{"formula": "AlB2-type ZrB2", "sg": "P6/mmm", "case": "Au substituting for Zr, 1 in 8", "xc": "DFT (r2SCAN)", "density of states within about 0.4 eV of the Fermi level [states/eV per atom]": 0.157}
{"formula": "Sc8Bi3SbS4", "sg": "Fmm2", "xc": "DFT (r2SCAN)", "density of states within about 0.4 eV of the Fermi level [states/eV per atom]": 0.488, "energy of mixing from Sc2SbS and Sc2BiS in the Pmmn structure [meV/atom]": 1.425}
{"formula": "Hf₃VS₈", "sg": "P2/m", "xc": "HSE06+D3(BJ)", "density of states within about 0.4 eV of the Fermi level [states/eV per atom]": 0.024, "spin polarisation near the Fermi level [%]": 58.10, "largest spin moment on one atom [μB]": 1.096}
{"formula": "RuRhPtAl3", "sg": "Amm2", "case": "neutral Rh-on-Pt antisite, 24-atom cell", "xc": "DFT (r2SCAN)", "density of states within about 0.4 eV of the Fermi level [states/eV per atom]": 0.199}